DFT results

compound, symmetry, method, remark, energy of mixing from Ta3Se2 and V3Se2 in the I4/mmm structure [meV/atom]
orthorhombic V3Ta3Se4, Amm2, vdW-DF-C09, doubtful: it includes the strain energy of another functional's geometry, 23.01
orthorhombic VTa5Se4, Cmmm, LDA, doubtful: it includes the strain energy of another functional's geometry, 8.803